First-principles data

With r2SCAN ΔSCF on r2SCAN+rVV10 geometries, we obtain for a surface Hf atom (bonded to 6 O, and to F of the adsorbate; 1.0 Å below the adsorbate-free surface's top heavy atom) beside reacted SiF4 (split into F3Si (on Hf and O) and F (on Hf)) on pristine (001) facet of m-HfO2 (adsorption density 0.95 nm⁻²) (remark: its lab check passed, but had no case like this; the surface is metastable, as it has a lower form; its calibration, in a metal, may not carry over; other products may be lower; less sure for a transition metal in a compound) an EB(Hf 4f7/2) (adsorbate-free surface E_vac = 0, calibrated to one experimental line) of 22.10 eV.